First-principles data

| crystal | symmetry | case | theory | result |
|---|---|---|---|---|
| Ir2CoAl | P3m1 | (11-20) surface, 6.8 Å film | PBEsol | average nearest-neighbor distance ⟨dNN⟩ 2.453 Å; slab thickness d between the centres of the outermost atoms 5.645 Å; closest atom–atom distance 2.365 Å |
| BaPtGa₃ (100) | I4mm, no. 107 | t_film = 11.2 Å | r²SCAN | average nearest-neighbor distance ⟨dNN⟩ 2.718 Å; slab thickness d between the centres of the outermost atoms 9.343 Å; closest atom–atom distance 2.511 Å |
| Zr₂IrZn (010) | P2₁/m, no. 11 | t_film = 4.3 Å | r²SCAN | average nearest-neighbor distance ⟨dNN⟩ 2.602 Å; slab thickness d between the centres of the outermost atoms 2.636 Å; closest atom–atom distance 2.539 Å |
| ScTi₃ | - | slab model of the (001) surface, t_film ≈ 9 Å, surface ∥ parent {0001}_hex, La replacing the outermost Sc | PBEsol | average nearest-neighbor distance ⟨dNN⟩ 2.761 Å; vertical distance between the top and bottom atoms 8.650 Å; distance from a substituted site to the nearest host atom in the film 3.110 Å |